DFT results

When MnIn2Se3S (P1) is calculated with r2SCAN+rVV10 (remark: without LO-TO splitting), the highest zone-center phonon frequency is 301 cm⁻¹.
We ran r2SCAN on Ba(N3)Cl (P21/m) (remark: without LO-TO splitting) and found that its highest zone-center phonon frequency is 2142 cm⁻¹.
We ran r2SCAN on CaTaAsO6 (P-31c) (remark: without LO-TO splitting) and found that its highest zone-center phonon frequency is 765 cm⁻¹.
When CuGaCr4Se8 (copper gallium chromium selenide) (F-43m) is calculated with r2SCAN (remark: without LO-TO splitting), the highest zone-center phonon frequency is 299 cm⁻¹.
When monoclinic cesium lithium sulfate is calculated with r2SCAN (remark: without LO-TO splitting), the highest zone-center phonon frequency is 1193 cm⁻¹.
We ran r2SCAN+U on CrNbF6 (chromium niobium fluoride) (I4/mmm) (remark: has imaginary modes; without LO-TO splitting) and found that its highest zone-center phonon frequency is 654 cm⁻¹.
When MgMnCr4Se8 (magnesium manganese chromium selenide) (F-43m) is calculated with r2SCAN (remark: without LO-TO splitting), the highest zone-center phonon frequency is 295 cm⁻¹.
We ran r2SCAN on Ba2YF7 (barium yttrium fluoride) (C2/c) (remark: has imaginary modes; without LO-TO splitting) and found that its highest zone-center phonon frequency is 415 cm⁻¹.
When ordered AgSn0.5Ge0.5S2 (Pmn21) is calculated with r2SCAN (remark: without LO-TO splitting), the highest zone-center phonon frequency is 380 cm⁻¹.
When lanthanum oxyiodide (LaOI) (P4/nmm) is calculated with r2SCAN+rVV10 (remark: without LO-TO splitting), the highest zone-center phonon frequency is 460 cm⁻¹.
When FeHfF6 (Immm) is calculated with r2SCAN+U (remark: has imaginary modes; without LO-TO splitting), the highest zone-center phonon frequency is 665 cm⁻¹.
We ran r2SCAN on Ba2Y2CuPtO8 (Pnma) (remark: without LO-TO splitting) and found that its highest zone-center phonon frequency is 680 cm⁻¹.
When Na4ScSbO6 (C2) is calculated with r2SCAN (remark: without LO-TO splitting), the highest zone-center phonon frequency is 601 cm⁻¹.
When Sr2Al6O11 (strontium aluminum oxide) (Pnnm) is calculated with r2SCAN (remark: without LO-TO splitting), the highest zone-center phonon frequency is 967 cm⁻¹.
When DyCrTeO6 (P-31c) is calculated with r2SCAN+U (remark: without LO-TO splitting), the highest zone-center phonon frequency is 745 cm⁻¹.
When Re3P4 (rhenium phosphide) (C2/m) is calculated with r2SCAN (remark: without LO-TO splitting), the highest zone-center phonon frequency is 457 cm⁻¹.